DFT results

At the DFT (PBEsol) level, neutral Ge on the Sn site in rhombohedral Ge6SiSn (R3, rhombohedral) (supercell size: 32 atoms) shows a density of electronic states g(E) within roughly 0.4 eV on either side of the Fermi level of 0.190 states/eV per atom.
At the SevenNet-l3i5 (machine-learned potential) level, tetragonal Ag2Ba3Mg (P4/mmm, tetragonal) shows a bulk modulus of 20 GPa.